orthorhombic SrCa$_3$Ge$_2$ (1 1 0) (space group Pmc2$_1$, No. 26), 8.5 Å film by HSEsol+SOC => calculated minimum direct band gap 0.422 eV
trigonal Sr$_2$MgS$_3$ (10-10) (space group P-3m1, No. 164), 3.5 Å film by LDA => electron affinity χ 2.75 eV
triclinic CaAl$_3$Ge (space group P1, No. 1) by MS-B86bl => D(E) averaged from about 0.4 eV below to about 0.4 eV above E$_F$ 0.393 states/eV per atom
Zr$_2$TiS$_6$, isolated sheet by HISS => ionization potential (IP) 7.33 eV
AgSn2TeSe3 (space group R-3m), neutral Sn-on-Te antisite, 28-atom cell by HSE12s => D(E) averaged from about 0.4 eV below to about 0.4 eV above E$_F$ 0.238 states/eV per atom
Pd3As (space group P1), Si substituting for As, 1 in 8 by r2SCAN => substitution energy E$_{sub}$ -0.88 eV
KBr3 (space group P-1), (110) surface, 10.9 Å film by HSE06 => electron affinity χ 4.30 eV
hexagonal LaNi$_2$In (space group P6$_3$/mmc, No. 194) by PET-OMat-S (machine-learned potential) => c$_{44}$ 25.71 GPa, VRH Poisson's ratio 0.326, v$_L$ (polycrystal) 3.704 km/s, shear sound speed (polycrystalline) 1.884 km/s, Debye temperature derived from elastic moduli 231.3 K
hexagonal cobalt monoxide (10-10) (space group P6$_3$mc, No. 186), 11.7 Å film by PBEsol (remark: not the ground state; doubtful) => maximum local spin moment 2.027 μ_B
Ba3HfFe2O9 (space group P-3m1), neutral O vacancy (next to 2 Fe), 30-atom cell by HSE06 => calculated largest spacing between adjacent energy levels near the Fermi level 0.597 eV, calculated E$_{LUMO}$ − E$_{HOMO}$ 0.000 eV, total magnetic moment per cell 18 μ_B, maximum local spin moment 3.998 μ_B
orthorhombic CoPd (space group Pmma, No. 51) by r²SCAN-L => net spin moment 1.14 μ_B/atom [lab value: CoPd (Fm-3m): saturation moment per atom = 1.16 μB (extrapolated to 0 K and infinite field, magnetic induction)]
cubic Cs$_2$GeBr$_6$ (space group Fm-3m, No. 225) by PBEsol+D3 (remark: doubtful: it includes the strain energy of another functional's geometry) => E$_f$ -1.57 eV per atom
Nb3W4 (space group R3) by HSE06 => D(E) averaged from about 0.4 eV below to about 0.4 eV above E$_F$ 0.527 states/eV per atom
tetragonal NbMo$_3$ (space group P4/mmm, No. 123), substitutional Hf impurity at the Nb site, 1 in 8 by r²SCAN+SOC => D(E) averaged from about 0.4 eV below to about 0.4 eV above E$_F$ 0.525 states/eV per atom
monoclinic Ga$_3$AlAs$_2$Sb$_2$ (space group C2, No. 5), substitutional Sn impurity at the Ga site (site 2 of 2), 1 in 12 by r2SCAN => lattice parameter a 13.23 Å, lattice constant b 5.964 Å, length of lattice vector c 5.962 Å, average nearest-neighbor distance at the 4-coordinate dopant site 2.749 Å, ΔV$_{atom}$/V$_{atom}$ 2.389 %
2H-WTe2 (space group P63/mmc), Ca substituting for W, 1 in 8 by HSE06 => calculated E$_{LUMO}$ − E$_{HOMO}$ 0.000 eV